DFT results

According to DFT-LDA, Co₃NiSi₈ [Cmmm] has a longest center-to-vertex distance in the Co coordination polyhedron of 2.297 Å.